First-principles data

r²SCAN+rVV10 run on a free-standing (011) film of 8 cation layers cut from polar orthorhombic (Pmn21) HfO2, indexed on a 3.4 × 5.1 × 3.8 Å cell, bare, faces named by its polarization as cut (remark: not checked against measurements; the film left that phase as it relaxed, and what it became depends on the search; the phase may yet survive in DFT; a lower form may have been missed) finished: avg. bond length (cation layer no. 7 from the +P surface) = 2.122 Å, avg. bond length (cation layer no. 8 from the +P surface) = 2.104 Å